DFT results

Crystal, System, Theory, Remark, Result
vacant O site in amorphous In–Ga oxide (In:Ga = 1:1), "number of atoms: 180, sample index: 7", DFT-HSE06, a learned potential made the glass; not checked against measurements; the RPA puts such levels lower in energy; corrected for the glass's own relaxation, "E_CBM − ε(+2/0), each charge state in its own ground-state site -0.15 eV"
hydrogen substituting for oxygen (H_O) in amorphous InGaZnO₄ generated with a cooling rate of 3 K/ps, mean over 3 sites with 1 In + 1 Ga + 2 Zn around the site, DFT-HSE06, "a learned potential made the glass; not checked against measurements; the RPA puts such levels lower in energy; leaves out sites that trap nothing; some of its traps are shallow in r2SCAN, and may ionise in a larger cell", "(+/−) transition level below the conduction band -0.85 eV; position of the +1/-1 charge-state transition below the conduction band bottom, once each charge state has taken any downhill hop -0.90 eV"
peroxide state of self-trapped holes (charge +2) in amorphous In-Zn oxide with cation ratio In:Zn = 2:1, "on atoms within a few Å of an O site at the top of the valence band, originally bonded to Zn at 1.90 Å, Zn at 2.06 Å, In at 2.19 Å, In at 2.34 Å", DFT-r2SCAN, "a learned potential made the glass; not checked against measurements, and a related check on crystals missed; one site in one model", (2+/0) transition level below the conduction band 0.86 eV; (2+/0) transition level above the valence band 0.04 eV
N_O defect in a-In-Ga-Zn-O with a cation ratio of In:Ga:Zn = 2:1:3, "where the host O atom was bonded to In at 2.10, 2.10 and 2.26 Å and to Zn at 2.17 Å", DFT-HSE06, "a learned potential made the glass; not checked against measurements, and a related check on crystals missed; a single hole may be bound too weakly; one site in one model", (+/0) donor level below the conduction band 0.50 eV; (0/−) acceptor level below the conduction band 0.48 eV; (+/0) donor level above the valence band 1.75 eV; (0/−) acceptor level above the valence band 1.78 eV
an O vacancy in amorphous In-Zn oxide (In:Zn = 1:1), 162-atom sample no. 5, DFT-HSE06, a learned potential made the glass; not checked against measurements; the RPA puts such levels lower in energy; corrected for the glass's own relaxation, "E_CBM − ε(+2/0), each charge state in its own ground-state site -0.47 eV"
interstitial O in amorphous In-Ga-Zn oxide (In:Ga:Zn = 3:1:1), "at a site where it rests at charge 0 as a peroxide ion, with O bonded to In at 2.19 Å, In at 2.25 Å, and O bonded to Zn at 2.05 Å, In at 2.23 Å", HISS, "a learned potential made the glass; not checked against measurements, and a related check on crystals missed; a single hole may be bound too weakly; one site in one model", (0/−) acceptor level below the conduction band 0.60 eV; (0/−) acceptor level above the valence band 2.48 eV
F on O's site in amorphous In-Ga-Zn oxide (In:Ga:Zn = 2:3:1), "at an O site originally bonded to Ga at 1.88 Å, Ga at 2.02 Å, Zn at 2.12 Å, In at 2.22 Å", DD-PBE0, a learned potential made the glass; not checked against measurements; one site in one model, (+/−) transition level below the conduction band -0.44 eV
S_N defect in a freestanding h-BN monolayer, -, DFT-HSE06, the conduction band edge is a weakly bound state; such values missed their lab check, (+/0) donor level below the conduction band 2.39 eV; (0/−) acceptor level below the conduction band 0.88 eV
oxygen interstitial (O_i) in a-In-Ga-Zn-O with In:Ga:Zn = 4:1:1, "peroxo site, q = 0 geometry: d(O–Zn) = 2.01 Å, d(O–In) = 2.21 and 2.65 Å, d(O′–In) = 2.20 and 2.26 Å", DD-PBE0, "a learned potential made the glass; not checked against measurements, and a related check on crystals missed; one site in one model; includes a lasting rearrangement of the glass", (0/2−) transition level below the conduction band 0.62 eV; (0/2−) transition level above the valence band 2.43 eV
N_O defect in a-In-Ga-Zn-O with a cation ratio of In:Ga:Zn = 10:1:1, mean over 3 sites with 4 In around the replaced O, DFT-HSE06, "a learned potential made the glass; not checked against measurements, and a related check on crystals missed; a single hole may be bound too weakly", (+/0) donor level below the conduction band 0.30 eV; (0/−) acceptor level below the conduction band 0.70 eV; (+/0) donor level above the valence band 1.71 eV; (0/−) acceptor level above the valence band 1.32 eV
H interstitial in an amorphous In-Ga mixed oxide (In:Ga = 1:2 by moles of metal), "number of atoms: 180, sample index: 4", DD-PBE0, a learned potential made the glass; not checked against measurements, "(+1/-1) transition level below the conduction band minimum (most stable site for each charge state, hydride only for charge -1) -0.37 eV; E_CBM − ε(+1/-1), each charge state in its own ground-state site -0.13 eV"
an O vacancy in amorphous In-Zn oxide (In:Zn = 1:2), 156-atom sample no. 2, HSE06 (relaxed in HSE06), a learned potential made the glass; not checked against measurements; the RPA puts such levels lower in energy; corrected for the glass's own relaxation, "E_CBM − ε(+2/0), each charge state in its own ground-state site -0.34 eV"